Simulation summary

LiNbO₃ (lithium niobate) (C2/m) / DFT-PBE / smallest separation between any niobium atom and another atom 1.948 Å